When the vacancy-hydrogen pair (V_N–H_i) in hexagonal BN (at the measured lattice, charge +1, spin 1/2, about Cs symmetry, nucleus: B with 1 H at 1.22 Å and 2 N at 1.42 Å, 2.77 Å from the atom with the most spin) is calculated with HSE06 (remark: this charge is never the stable one; in a test radical the isotropic part was over 25% off the all-electron value), the smallest-magnitude principal value of the ¹¹B hyperfine tensor is 74.8 MHz, the principal ¹¹B hyperfine coupling constant with the second-largest absolute value is 75.2 MHz, the boron-11 HFC principal value (largest in magnitude) is 103 MHz and the core spin-polarisation contribution to the ¹¹B Fermi contact term is -6.79 MHz.

When bare, unpassivated amorphous HfO2 is calculated with PBEsol ΔSCF on r2SCAN+rVV10 geometries (remark: its lab check passed, but had no case like this; one small patch, and a learned potential made the glass; its calibration, in a metal, may not carry over), the Hf 4f7/2 core-electron binding energy (CEBE) in the slab interior at ~5 Å depth, referred to vacuum and anchored to one measured line is 21.44 eV.

When Li single atom on suspended monolayer h-BN with a single V_N defect is calculated with HSE06+rVV10 on r2SCAN+rVV10 geometries (remark: the same calculation in r2SCAN+rVV10 missed its lab check), the adsorption energy at the most stable site, relative to the isolated atom (positive = bound) is 1.50 eV, the saddle-point energy for passing through, measured from the free-atom limit is 1.56 eV, the relative energy of the deepest site (zero: adatom on pristine sheet) is -1.36 eV and the energy difference between the penetration transition state and an adatom on the pristine sheet, positive if the transition state is higher is 1.70 eV.

We ran HSE06 on selenium on a lattice site (SeSi) in diamond cubic Si (charge +1, spin 1/2, about Td symmetry, nucleus: Si with 4 Si at 2.36 Å, 5.83 Å from the atom with the most spin, mean of 12 alike) (remark: the isotropic part lacks core polarization) and found that its ²⁹Si isotropic hf coupling (Axx + Ayy + Azz)/3 is -13.0 MHz and its A_dip(²⁹Si) (A∥ = A_iso + 2A_dip) is -0.40 MHz.

When the Zn–Zn pair (neutral atoms, isolated) (best candidate found for the electronic ground state) is calculated with scalar-relativistic r2SCAN, the highest occupied orbital eigenvalue εH at 1.2 Å is -4.38 eV, the highest occupied orbital eigenvalue εH at 1.3 Å is -4.14 eV, the highest occupied orbital eigenvalue εH at 1.4 Å is -3.96 eV, the highest occupied orbital eigenvalue εH at 1.5 Å is -4.28 eV, the highest occupied orbital eigenvalue εH at 1.6 Å is -4.35 eV and the highest occupied orbital eigenvalue εH at 1.8 Å is -4.49 eV.

We ran ωB97M-V//ωB97X-D3(BJ) on the gas-phase dissociative electron attachment e⁻ + InMe2(acac) → InMe2⁻ + acac (acac: acetylacetonato) (remark: not checked against measurements) and found that its reaction threshold energy from thermochemistry at 0 K is 2.89 eV.

We ran r2SCAN-D4//ωB97X-D3(BJ) on the gas-phase dissociative electron attachment e⁻ + SiCl(NMe2) → SiCl⁻ + NMe2 (remark: not checked against measurements) and found that its reaction threshold energy from thermochemistry at 0 K is 2.44 eV.

When (3-aminopropyl)triethoxysilane adsorbed on bare Cu(111) (molecularly adsorbed at 0.67 per nm²) is calculated with rev-vdW-DF2, the shortest N_ads–Cu_surf bond distance is 2.12 Å.

We ran r2SCAN on HSE06 geometries on Mg on Si's site in 4H-SiC (P63mc) (4H polytype, charge 0, spin 1, on the quasi-cubic site of Si, about Cs symmetry, nucleus: Mg with 4 C at 2.06 to 2.15 Å, part of the defect, 2.15 Å from the atom with the most spin) (remark: the isotropic part lacks core polarization) and found that its isotropic HFCC of magnesium-25 is 5.10 MHz and its dipolar hyperfine constant b(²⁵Mg) with A∥ = a + 2b is 1.55 MHz.

We ran optB88-vdW//rev-vdW-DF2 on the surface reaction CH2C(CH)CH2O(ads) + O(ads) → CH2C(C)CH2O(ads) + OH(ads) on Ru(10-15) (remark: the same calculation in rev-vdW-DF2 missed its lab check) and found that its transition-state energy relative to the separately adsorbed reactants is 1.17 eV.

When an interstitial silicon atom (Si_i) in Ni2Al3 (P-3m1) is calculated with RPBE (remark: not checked against measurements), the formation energy relative to the most stable Si site in the extreme Ni-rich limit, where a native defect has zero formation energy is 1.51 eV, the formation energy relative to the most stable Si site in the extreme Al-rich limit, where a native defect has zero formation energy is 0.98 eV and the formation energy above that of the most favorable Si site, for chemical potentials at the middle of their allowed range is 1.21 eV.

When In-substituted wurtzite GaN (16.7% cation-site substitution) (unstressed, one Ga40In8N48 SQS, +P to −P along the lowest unconstrained path located, 48 f.u. switched) is calculated with PBEsol (remark: not checked against measurements), the ferroelectric switching barrier is 112.1 meV per formula unit.

When tin at the silicon position (SnSi) in β-Si3N4 is calculated with r2SCAN with HSE06 band edges, the highest stable charge state is 0.00 e and the lowest value of q among the stable charge states is -2 e.

When the reaction [C4H10O3Si]H* + MoCl5 → [C4H10O3Si]MoCl4* + HCl at a full inhibitor layer of butyltrihydroxysilane (bound by Si(nBu)(OH)3 → SiC4H11O3* + ½ H2; 5.4 per nm²), less one molecule per cell, on bare W(110) (1.48 nm² cell) is calculated with optB88-vdW//r2SCAN+rVV10 (remark: not checked against measurements; an unconfirmed saddle; the adsorbed precursor is ionized, so this holds only at about one per cell; the reference layer relaxed to a lower form), the activation energy from the adsorbed state is 1.31 eV.

When a surface Mo atom (bonded to H, O and 10 Mo; 1.1 Å below the adsorbate-free surface's top heavy atom) beside the adsorbed product of the step N2H4 → NHNH2* + H* (N2H4 dissociates at a bond to H) on 0.5 ML O(3-fold hollow)/Mo(110)-(2×1) (adsorbed at an areal density of 0.89/nm²) is calculated with r2SCAN on r2SCAN+rVV10 geometries (remark: the product may have lower forms), the Bader atomic charge q(Mo) in the electronic ground state is 0.52 e and the Mo Bader charge (core-hole state, incl. hole charge) is 0.07 e.

We ran PBE0-D3(BJ)//ωB97X-D3(BJ) on the encounter complex in the gas-phase protolytic reaction of Ga(CH3)3 with N2H4 yielding Ga(NH2NH)(CH3)2 and CH4 (total electron spin 0) (remark: not checked against measurements) and found that its enthalpy relative to the separated reactants at 298 K is -75.8 kJ mol⁻¹.

When gaseous SnMe3(SiMe3) is calculated with PBE0-D3(BJ), the electric dipole moment is 0.76 D, the energy of the highest occupied molecular orbital is -6.62 eV, the calculated HOMO–LUMO gap is 6.29 eV, the E_ZPVE is 574.7 kJ mol⁻¹, the standard molar entropy S°_m(298 K) is 540 J/(mol K) and the strongest IR band position (harmonic) is 776 cm^-1.

When interstitial H in a non-crystalline In-Ga-Zn mixed oxide (In:Ga:Zn = 2:2:1 by moles of metal) (168-atom supercell, sample 6, EF at the CBM, referenced to ½H2) is calculated with DD-PBE0 (remark: a learned potential made the glass; not checked against measurements), the defect formation energy at the lowest-energy site, q = +1 is -0.71 eV and the formation energy E_f at the most favorable site for charge -1, with the -1 state restricted to the hydride is 0.07 eV.

When one Sb atom on free-standing monolayer 1H-WS2 with O in place of one S of the upper face (where it lands from above, in a periodic sheet of 81 atoms) is calculated with HSE06+rVV10 on r2SCAN+rVV10 geometries, the top filled electronic level, measured from the vacuum level on the side where the atom sits is -5.76 eV and the energy of the lowest unoccupied state referenced to the atom-side vacuum level is -3.90 eV.

When the V_Cu–B complex in CuAl2 (I4/mcm) (B adjacent to 2 Cu and 8 Al, including the cost of creating the vacancy, alpha-rhombohedral boron as B source, elemental reservoir for the removed Cu) is calculated with RPBE on rescaled r2SCAN geometries (remark: not checked against measurements), the solution energy without ZPE correction is 1.56 eV.

When the surface reaction AlClI* → AlCl* + I* on the Al-terminated γ-TiAl(110) surface is calculated with r2SCAN+rVV10//rev-vdW-DF2 (remark: the same calculation in rev-vdW-DF2 missed its lab check; the slab's lower magnetic state isn't used), the activation barrier relative to the adsorbed reactant is 0.23 eV.

We ran PBE0-D3(BJ)/SMD//B3LYP-D4 on Si-O bond breaking by HF2⁻(aq) in SiO2 modeled as a Si(OSiH3)3-OH cluster (3 additional explicit water molecules, 1 M etchant, associative mechanism) (remark: this method missed its lab check) and found that its largest free energy barrier at 25 °C measured from the reactants or any preceding minimum is 56.4 kJ mol⁻¹ and its log10(k_Eyring/s⁻¹) per bond at 25 °C with 1 mol/L etchant is 2.9.

When an In atom (bonded to 6 O at 2.08 to 2.38 Å) in amorphous InGaZnO4 (defect-free, quenched sample 2) is calculated with LAK on r2SCAN geometries (remark: such values missed their lab check, which had only other elements; a learned potential made the glass), the C_Q (e²qQ/h) of ¹¹⁵In is 186 MHz.

When the reaction RuO4 → RuO4 (which only trades O with the surface, and is left with no bond to it) on SiO2 (amorphous, 4.1 surface F per nm²) (1.45 nm² of surface per supercell) is calculated with r2SCAN+rVV10 (remark: a product has no bond to the surface, and might desorb; one patch of a glass that a learned potential made; other bonds change too; the slab has a lower form), the bond distance of the new Ru-O bond in the final state is 1.68 Å and the bond distance of the new O-Si bond in the final state is 1.62 Å.

We ran r2SCAN+rVV10 on an isolated slab of 3 cation layers cleaved from bulk brookite TiO2 parallel to (100) (Miller indices referred to a 9.2 × 5.4 × 5.1 Å cell, clean surface) (remark: not checked against measurements; these methods wrongly put other TiO2 phases below rutile) and found that its excess energy over the rutile-type (P42/mnm) bulk crystal is 766.9 meV per cation and its ΔE_bulk of the parent crystal vs. rutile (P42/mnm) is -15.8 meV per cation.

When the complex between the products SiCl2(OCH3)(CH2CH2CH3) and SiCl(OSiH3)3 of the gas-phase reaction of SiCl3(CH2CH2CH3) with Si(OCH3)(OSiH3)3 (singlet; second reactant: a molecular model of a methoxy group; surface modeled: silica) is calculated with ωB97M-V//ωB97X-D3(BJ) (remark: not checked against measurements), the enthalpy relative to the separated reactants at 298 K is -37.6 kJ mol⁻¹.

We ran HSE06 on an interstitial copper atom (Cu_i) in zinc-blende SiGe (ordered alloy, lowest-energy configuration for each charge state) (remark: not checked against measurements) and found that its isotropic elastic dipole in charge state 0 (positive for lattice expansion) is 3.9 eV.

When the gas-phase dissociation SiMe(NH2) → SiMe + NH2 is calculated with r2SCAN-D4//ωB97X-D3(BJ) (remark: not checked against measurements), the bond strength (BDE, 0 K) is 4.32 eV.

When magnesium-doped GaAs (F-43m) with a dopant concentration of 8.1×10²⁰ atoms/cm³ (3.7% of the gallium replaced) (without spin-orbit coupling, periodic arrangement of neutral dopant atoms, undoped bulk r2SCAN cell dimensions) is calculated with LAK on r2SCAN geometries (remark: not checked against measurements), the rigid-band Fermi energy measured downward from the valence band edge of the dopant-free host at matched hole density is 0.247 eV and the Fermi-level DOS of the undoped crystal in the rigid-band approximation (RBA) at the same hole density p is 5.2e+21 per eV per cm³.

We ran HSE06 on parkerite-type Pd3Bi2Se2 (r2SCAN-relaxed structure, c < b < a) and found that its ⟨vF⟩ is 7.64 ×10⁵ m/s.

We ran r2SCAN+rVV10 on an unsupported (010) nanosheet comprising 6 cationic layers of m-ZrO2 (P21/c) (HF adsorbed on both faces, 2 per 27 Å² on each) (remark: not checked against measurements) and found that its avg. M–OH bond length (surface OH, bound to 2 cations) is 2.12 Å and its mean QTAIM charge of surface OH with 2 nearest-neighbour cations is -0.65 e.

When a pair of neutral Kr and Pd atoms in vacuum (spin treatment: unrestricted, state: lowest found) is calculated with scalar-relativistic r2SCAN, the ⟨S²⟩ at 0.3 Å is 0.00, the ⟨S²⟩ at 0.35 Å is 2.00, the ⟨S²⟩ at 0.4 Å is 1.00, the ⟨S²⟩ at 0.45 Å is 2.00, the ⟨S²⟩ at 0.5 Å is 2.00 and the ⟨S²⟩ at 0.6 Å is 0.78.